First-principles data

C14H20N6NiS4 in P-1 | r2SCAN+rVV10 | calculated min. direct gap 1.26 eV